DFT results

Crystal & Symmetry & System & Theory & Result \\
\hline
FrYSe2 & R-3m & -1.6% uniaxial strain along [11-20] & HSE06 & average strain perpendicular to the loading direction 0.375 % \\
Al5P4Sb & Cm & - & PBEsol & B$_0$ 78 GPa \\